Computed values

Q: What does rev-vdW-DF2 give for the Mg2Rh(10-10) surface (space group P-62m, hexagonal) (19.4 Å thick)?
A: The DOS near EF (about ±0.2 eV) is 0.353 states/eV per atom.

Task: estimate the PBEsol result for Ti4Nb3 (space group I4/mmm).
Answer: DOS near EF (about ±0.2 eV) 1.765 states/eV per atom, Voigt–Reuss–Hill shear modulus 26.71 GPa, Hill-averaged Young's modulus 75.19 GPa, elastic tensor component C11 196.2 GPa, elastic tensor component C12 101.4 GPa and elastic tensor component C13 114.2 GPa

Q: What does HISS give for the PtNi2Cu3(11-20) surface (space group P-6m2, hexagonal) (7.7 Å thick)?
A: The DOS near EF (about ±0.2 eV) is 0.226 states/eV per atom, the near-EF spin polarization is 13.23 % and the maximum spin magnetic moment on a single atom is 0.992 μB.

Q: What does optB86b-vdW give for ZrCoBC (space group P4/nmm)?
A: The DOS near EF (about ±0.2 eV) is 0.311 states/eV per atom.

Task: estimate the HSE06 result for the (110) surface of rock-salt GaTe (space group Fm-3m) (10.2 Å film).
Answer: DOS near EF (about ±0.2 eV) 0.340 states/eV per atom

Task: estimate the r2SCAN+rVV10 result for a sheet of VMn3Te8 (space group R-3m) (2 layers).
Answer: DOS near EF (about ±0.2 eV) 0.404 states/eV per atom, near-EF spin polarization 70.59 % and maximum spin magnetic moment on a single atom 3.631 μB

Q: What does PBEsol give for Pd3S2 (space group R32, rhombohedral)?
A: The DOS near EF (about ±0.2 eV) is 0.347 states/eV per atom.

Q: What does LDA give for Sc4NiCu2Ga (space group R-3m, rhombohedral)?
A: The DOS near EF (about ±0.2 eV) is 0.744 states/eV per atom.

Task: estimate the r2SCAN result for the Yb5Si3(10-11) surface (space group P6_3/mcm, hexagonal) (7.1 Å thick) (remark: doubtful: the cells may differ in a second way, such as a distortion that only some of them made, so their differences needn't come from the stated change).
Answer: DOS near EF (about ±0.2 eV) 4.148 states/eV per atom

Task: estimate the r2SCAN+SOC result for the (110) surface of Sr2Ca2Mg (space group I4/mmm) (5.9 Å film).
Answer: DOS near EF (about ±0.2 eV) 1.073 states/eV per atom

Task: estimate the vdW-DF2 result for NbMo2SSe5 (space group Cm).
Answer: DOS near EF (about ±0.2 eV) 0.382 states/eV per atom

Task: estimate the r2SCAN+D3(BJ) result for the (010) surface of Ti3Sn (space group Cmcm) (15.6 Å film).
Answer: DOS near EF (about ±0.2 eV) 1.055 states/eV per atom

Task: estimate the N12 result for ordered W0.5Mo0.5 (space group P4/nmm, tetragonal).
Answer: DOS near EF (about ±0.2 eV) 0.556 states/eV per atom

Task: estimate the r2SCAN result for CaMg5Ag2 (space group Immm, orthorhombic).
Answer: DOS near EF (about ±0.2 eV) 0.465 states/eV per atom

Task: estimate the HSE06 result for the (11-20) surface of VMo3Ga2C2 (space group P3m1) (4.5 Å film) (remark: doubtful: the average over energy may be far from the value at the Fermi level itself, and can even change the other way).
Answer: DOS near EF (about ±0.2 eV) 0.389 states/eV per atom

Task: estimate the HSE06 result for a (0001) slab of Ag4Cu (around 11 Å thick, {111} surface in the parent cubic setting, substitutional Li on the outermost Ag sites).
Answer: DOS near EF (about ±0.2 eV) 0.319 states/eV per atom

Task: estimate the r2SCAN+rVV10 result for CrMo3C2N2 (space group P3m1, trigonal).
Answer: DOS near EF (about ±0.2 eV) 0.359 states/eV per atom

Q: What does vdW-DF2 give for Zr3RhNi2Ga3 (space group P-62m, hexagonal)?
A: The DOS near EF (about ±0.2 eV) is 0.599 states/eV per atom.

Q: What does HSE12s give for the (110) surface of MgTiAu4 (space group P4/mmm) (7.2 Å film)?
A: The DOS near EF (about ±0.2 eV) is 0.560 states/eV per atom.

Q: What does WC give for the L10 CoNi(110) surface (8.6 Å thick)?
A: The DOS near EF (about ±0.2 eV) is 1.298 states/eV per atom, the near-EF spin polarization is -75.78 % and the maximum spin magnetic moment on a single atom is 1.899 μB.

Q: What does HSEsol give for Ta2Pd3 (space group I4/mmm, tetragonal)?
A: The DOS near EF (about ±0.2 eV) is 0.460 states/eV per atom.

Q: What does PBEsol give for the (010) surface of Ba2Au6AgZn (space group C2/m) (13.8 Å film)?
A: The DOS near EF (about ±0.2 eV) is 0.332 states/eV per atom.

Task: estimate the PBEsol result for the (010) surface of Hf3WC4 (space group C2/m) (4.8 Å film).
Answer: DOS near EF (about ±0.2 eV) 0.431 states/eV per atom

Q: What does MVS give for BaSbAs (space group P3m1, trigonal)?
A: The DOS near EF (about ±0.2 eV) is 0.184 states/eV per atom and the average band velocity magnitude at EF is 5.813 10⁵ m/s.

Task: estimate the r2SCAN-L result for the Ca2PtAs2(110) surface (space group C2/m, monoclinic) (7.9 Å thick).
Answer: DOS near EF (about ±0.2 eV) 0.517 states/eV per atom

Q: What does HSE06 give for a (110) slab of TiRu2Ni3Al4 (roughly 8 Å in thickness, outermost Al sites occupied by Ag)?
A: The DOS near EF (about ±0.2 eV) is 0.407 states/eV per atom.

Task: estimate the r2SCAN result for cobalt diselenide (space group P-3m1, trigonal).
Answer: DOS near EF (about ±0.2 eV) 0.564 states/eV per atom and average band velocity magnitude at EF 4.510 10⁵ m/s

Task: estimate the r2SCAN+rVV10 result for Mn3Ni2 (space group P4/mmm, tetragonal).
Answer: DOS near EF (about ±0.2 eV) 0.484 states/eV per atom, near-EF spin polarization -34.93 % and maximum spin magnetic moment on a single atom 3.831 μB

Q: What does HSE06 give for a (001) slab of NiCuTe (ca. 12 Å thick, in the ordered crystal's own setting, outermost Cu sites occupied by Ag)?
A: The DOS near EF (about ±0.2 eV) is 0.402 states/eV per atom.

Task: estimate the PBEsol result for a (100) slab of BaPdSn3 (film thickness ~10 Å) (remark: doubtful).
Answer: DOS near EF (about ±0.2 eV) 0.453 states/eV per atom

Q: What does r2SCAN+SOC give for the ZrAuGa(11-20) surface (space group P-6m2, hexagonal) (8.7 Å thick)?
A: The DOS near EF (about ±0.2 eV) is 0.651 states/eV per atom.

Q: What does PBEsol give for the PdNi2(10-10) surface (space group P-3m1, trigonal) (9.0 Å thick)?
A: The DOS near EF (about ±0.2 eV) is 1.664 states/eV per atom, the near-EF spin polarization is -67.74 % and the maximum spin magnetic moment on a single atom is 0.839 μB.